[rev-vdW-DF2] WMo2S2Te4 (P3m1), +1% uniaxial strain along [11-20]: cell volume per atom = 23.5 Å3/atom
[DFT (PBEsol)] ZnRh7 (#225): cell volume per atom = 13.5 Å3/atom